{"compound": "AlCu", "space_group": "Pmmn", "system": "+3.6% equibiaxial strain in (010)", "method": "PET-MAD-S 1.6 (machine-learned potential)", "remark": "without LO-TO splitting", "highest zone-center phonon [cm⁻¹]": 323}
{"compound": "RuIr2NiSi8", "space_group": "Cm", "method": "PBE", "mean distance from the Ir site to its 8 nearest neighbours [Å]": 2.476}
{"compound": "WZrS2Te2", "space_group": "P-6m2", "system": "+1.5% equibiaxial strain in (0001)", "method": "rVV10", "density of states within about 0.2 eV of the Fermi level [states/eV per atom]": 0.566}
{"compound": "Ru2Co2Ni", "space_group": "R3m", "system": "using the Fe2Co2Ni cell parameters", "method": "r²SCAN", "magnetic moment [μB per atom]": 0.81}